Q: What does DFT-r2SCAN give for H at the symmetric [1-100] tilt grain boundary with (11-24) boundary plane in hcp Ru (1 solute atom per 0.65 nm²) (remark: not checked against measurements; the host has moments that may be an artifact)?
A: The surface segregation energy from an interstitial site in bulk Ru, solute at its most stable site on either fracture surface (negative if bound) is -0.92 eV.